Crystal	System	Functional	Bond length r(C-O) [angstrom]	Bond length r(O-H) [angstrom]	C-C bond length (min.) [angstrom]	Maximum C-C bond length [angstrom]	Bond length r(C-H) [angstrom]
gaseous phenol⁺	doublet, cation of: phenol	ωB97X-D3(BJ)	1.306	0.975	1.369	1.440	1.093